ωB97M(2)//PBE0-D3(BJ) gives the gas-phase reaction ZnMe(NiPr2) → ZnHMe + iPrN=CMe2 (remark: not checked against measurements) a reaction enthalpy at 298 K of 98.6 kJ/mol. ωB97M(2)//PBE0-D3(BJ) gives the gas-phase reaction Al(MeCp)I2 → AlHI2 + cyclo[C(CH2)CHCHCHCH] (remark: not checked against measurements) a reaction enthalpy at 298 K of 207.7 kJ/mol.